Computed values

Crystal & System & Theory & Remark & min. Hf-O bond distance [Å] & Distance from Hf to its farthest bonded O neighbor [Å] & min. Hf-H bond distance [Å] & Distance from Hf to its farthest bonded H neighbor [Å] & Hafnium–silicon bond distance to the adsorbate [Å] \\
\hline
bare, unpassivated (001) surface of the monoclinic polymorph of HfO$_2$ & surface Hf atom (bonded to 4 O and 2 H, and to Si of the adsorbate; 0.8 Å below the adsorbate-free surface's top heavy atom) beside intact adsorbed trisilylamine, coverage 0.95 per nm² & r2SCAN+rVV10 & the surface is metastable, as it has a lower form; at best metastable, as a reacted form is lower; a bond of the surface opens & 1.90 & 2.20 & 2.03 & 2.07 & 2.94 \\